Computed values

Calculations on AsGa₄N₂Sb (space group Pmm2, no. 25) with vdW-DF yield a N(E) within ~0.2 eV of EF of 0.201 states/eV per atom.

Calculations on Au₃W₂Zn (space group P4/mmm, no. 123) with PBEsol yield an average volume per atom of 15.8 Å3/atom.

With PET-OMAD-S (machine-learned potential), we obtain for ordered Cd₀.₂Zn₀.₈Te (space group R3m, no. 160) a lowest zone-center optical phonon frequency (negative if imaginary) of 27.09 cm-1, an isotropic average of the lattice thermal conductivity tensor at room temperature of 5.599 W/(m·K), a κph(300 K) perpendicular to the c axis of 6.261 W/(m·K), a lattice thermal conductivity parallel to c (300 K) of 4.275 W/(m·K) and a mean κ_lat of the monoisotopic crystal at room temperature of 5.731 W/(m·K).

With PET-OMat-S+D3(BJ) (machine-learned potential), we obtain for HgSe₂Te₃Zn₄ (space group R3m, no. 160) a lowest zone-center optical phonon frequency (negative if imaginary) of 17.96 cm-1.

With WC, we obtain for ordered Mg₀.₅Hg₀.₅Te (space group P3m1, no. 156) (P = 3 GPa) an average volume per atom of 31.8 Å3/atom.

When Cl2Mg (R-3m) is measured, the band gap is 9.2 eV. With rVV10, we obtain for chloromagnesite (Cl₂Mg) a calculated Eg (direct) of 5.154 eV.

Experiment gives BaO3Ti (perovskite, P4mm) at ambient pressure a band gap of 3.3 eV (approximate). Calculations on rhombohedral BaO₃Ti (space group R3m, no. 160) (P = 16 GPa) with HSE06 yield a calculated energy gap of 3.44 eV.

Calculations on NSTa (space group C2/m, no. 12) with DD-RSH-CAM yield a calculated Eg (direct) of 2.885 eV.

Calculations on half-Heusler GePtTi (ε_[110] = +1.5%, uniaxial) with r²SCAN+D3(BJ)-ATM yield a calculated Eg (direct) of 1.944 eV.

With PET-OMAD-S (machine-learned potential), we obtain for Li2Pb2Se3 (space group C2/m) a bulk modulus B0 of 22 GPa.

With PBEsol, we obtain for Hf3Cu (space group P4/mmm) a Debye temperature ΘD from the average sound velocity of 252.8 K.

With HSE06+D3(BJ), we obtain for N₄Y₅ (space group R3̄m, no. 166) an average volume per atom of 16.0 Å3/atom.

With r2SCAN, we obtain for KPS (space group P2₁/m, no. 11) a directional harmonic mean hole mass ⟨1/mh*⟩⁻¹ of 0.515 m_0.

Calculations on ordered CdS₀.₆Te₀.₄ (space group I4̄m2, no. 119) with PBEsol (remark: without LO-TO splitting) yield a highest phonon wavenumber at q = 0 (without LO–TO splitting) of 266 cm-1.

With r2SCAN, we obtain for InN₄ScY₂ (space group Cmmm, no. 65) (P = 8 GPa) (remark: doubtful) a direction-averaged optical dielectric constant of 8.465 and a long-wavelength index of refraction (isotropic average) of 2.909.

With PBEsol, we obtain for GdO₄Ta (space group P2/c, no. 13) (applied [010]–[100] shear of +3%) a largest single-site spin moment (m_max) of 6.870 Bohr magnetons, a ΔE vs. the undeformed cell of 2.495 meV per atom and a τ of 2.140 GPa.